- (20-21)-oriented Nb2Cu3Ga surface in P63/mmc: r²SCAN surface energy 2.1 J/m2
- ZrNbTe4 in C2/m: r²SCAN shear modulus 17 GPa, Young's modulus 40 GPa
- KAgZrS3 in Cmcm, neutral sulfur vacancy (V_S), S-rich: r²SCAN+rVV10 formation energy 1.7 eV
- YCu3V4O12 in Im-3, (111) surface: r²SCAN surface energy 1.1 J/m2
- (211)-oriented PrAu2In surface in Fm-3m: PBEsol work function 3.7 eV
- La2MgGeO6 in P21/c: HSE06 calculated band gap 5.9 eV
- BaGaN in P4/nmm: r²SCAN+rVV10 volume 22 Å³/atom
- CaPtSn in Pnma, neutral tin vacancy (V_Sn), Sn-rich: r²SCAN formation energy 2.3 eV
- CaF2-type PtGa2: r²SCAN formation energy -0.6 eV/atom
- V2ReC in P63/mmc, neutral carbon vacancy (Vac_C), C-rich: r²SCAN formation energy 2.1 eV
- (010)-oriented Pd7Au5 surface in C2/m: r²SCAN surface energy 1.5 J/m2
- Li2NiMnTi2O8 in C2/m: r²SCAN+U bulk modulus 131 GPa
- Cu2BeGeS4 in I-42m: HSE06 calculated least direct gap 1.60 eV
- BaLa2O4 in Pnma: HSE06 calculated band gap 4.6 eV
- YNiC2 in Amm2: r²SCAN elongation of the equilibrium shape 1.08, flatness of the equilibrium shape 1.19, mean surface energy of the equilibrium shape 1.564 J/m², formation energy of a 5 nm particle -0.278 eV per atom, sphericity of the equilibrium shape 0.89
- SrYScTe4 in Pnma, (100) surface, slab: large: the study of adsorption in HSE06+D4 (starting from r²SCAN's structures) adsorption energy of CO by HSE06+D4 -0.74 eV